First-principles data

crystal & case & method & birefringence n∥ − n⊥ relative to the optic axis \\
\hline
cubic rubidium hexabromostannate & at 2 GPa & DFT (PBEsol) & 0.000 \\